amorphous InGaZnO$_4$ cooled from the melt at 270 K/ps, In atom (bonded to 5 O at 2.09 to 2.20 Å), defect-free, quenched sample 3 by r2SCAN (remark: such values missed their lab check, which had only other elements; a learned potential made the glass; the sign means little, as η is near 1) => indium-115 quadrupolar coupling C_Q 207 MHz, quadrupole asymmetry parameter η 0.96